{"compound": "Ag-Au-In compound Ag3AuIn8", "space_group": "Ibam", "method": "HSE06", "remark": "doubtful: it includes the strain energy of another functional's geometry", "configurational energy (P422 ordering taken as zero) [meV/atom]": -1.157}